Calculated properties

According to HSE06, an interstitial N2 molecule in amorphous In-Ga-Zn oxide (In:Ga:Zn = 2:1:3) (remark: a learned potential made the glass; not checked against measurements; a lower hop is often missed; one hop doesn't show how mobile it is) has a standard deviation of the lowest single-hop N2 migration barrier over void-adjacent sites in charge state 0 of 0.58 eV.
According to DD-PBE0, an interstitial N2 molecule in amorphous In2O3 (remark: a learned potential made the glass; not checked against measurements; a lower hop is often missed; one hop doesn't show how mobile it is; the sites that gave a value needn't be typical) has a standard deviation of the lowest single-hop N2 migration barrier over void-adjacent sites in charge state 0 of 0.55 eV.
At the DD-PBE0 level, interstitial H2 in amorphous Ga-Zn-O (Ga:Zn = 2:1) (remark: a learned potential made the glass; not checked against measurements) shows a standard deviation of the lowest single-hop H2 migration barrier over void-adjacent sites in charge state 0 of 0.38 eV.
According to DD-PBE0, an interstitial N2 molecule in amorphous InGaZnO4 (cooled at 270 K/ps) (remark: a learned potential made the glass; not checked against measurements; a lower hop is often missed; one hop doesn't show how mobile it is) has a standard deviation of the lowest single-hop N2 migration barrier over void-adjacent sites in charge state 0 of 0.99 eV.